compound; space group; functional; result
barium cobalt oxide (Ba2CoO4); P21/c, #14; r2SCAN+U; "pressure coefficient of the band gap dE_g/dP -17.4 meV/GPa; calculated V(dE_g/dV) 1.07 eV; calculated hydrostatic deformation potential of the lowest direct gap (dE/d ln V) 1.07 eV; d ln M/d ln V 0.05; inverse volume compressibility 61.6 GPa"
IrSn2 intermetallic; Cmce, #64; DFT-r2SCAN; "free-carrier plasma energy without interband screening 4.04 eV; unscreened plasma energy (minimum over polarisation directions) 2.03 eV; energy of the lowest-lying plasmon 16.52 eV; solar absorptance αs (opaque) 47 %; T_vis of a 10 nm film 32 %; width of the energy range where the principal components of Re ε differ in sign 0.00 eV"
strontium tantalum sulfide (SrTa4S8); P-1, #2; r2SCAN+rVV10; enthalpy of formation -1.45 eV/atom
Sr2CuAu6Sn intermetallic; C2/m, #12; DFT-r2SCAN; "free-carrier plasma energy without interband screening 4.01 eV; unscreened plasma energy (minimum over polarisation directions) 2.83 eV; plasmonic quality factor −ε1/ε2 at 633 nm 0.64; solar absorptance αs (opaque) 34 %; T_vis of a 10 nm film 32 %; width of the energy range where the principal components of Re ε differ in sign 0.00 eV"
SrTe2F10; C2/c; r2SCAN+rVV10; "b-axis electron effective mass 1.1 mₑ; conduction-band effective mass at 9° from the normal to the (001) plane 1.1 mₑ; electron effective mass at 9° from the a axis 1.7 mₑ"
LaNbRu2 intermetallic; P4/mmm, #123; DFT-r2SCAN; "lightness (L*) 80; CIELAB red-green coordinate a* 0.00; b* coordinate in CIELAB colour space 3; C* 3"
C20H24N8O6S6; P-1, #2; r2SCAN with spin–orbit coupling; "energy separation of the spin-split valence bands 0.00 meV; spin-splitting coefficient αVB 0.00 eV Å; CB spin splitting 0.00 meV; conduction-band spin-splitting constant α 0.00 eV Å"
2H-Se2V; P63/mmc, #194; r2SCAN+rVV10; enthalpy of formation -0.85 eV/atom
BC2V4; Cmcm, #63; DFT-r2SCAN; V/N 9.8 A^3/atom
rubidium yttrium magnesium telluride (RbYMgTe3); Cmcm, #63; DFT-HSE06; "calculated Eg^dir 2.48 eV; calculated electronic band gap Eg with SOC included 2.12 eV; calculated direct band gap with SOC 2.22 eV"
CCoNa3O7P; P21, #4; r2SCAN+U shifted to the HSE06 gap; "n∞ 1.59; ion-clamped dielectric constant 2.53; refractive index n (λ = 589 nm) 1.60; Δn (long-wavelength limit) 0.073; birefringence at a wavelength of 589 nm 0.077; Vd 60"
C22H24N4NiO8; P-1, #2; r2SCAN+rVV10; saturation magnetisation μ_0M_s 0.043 T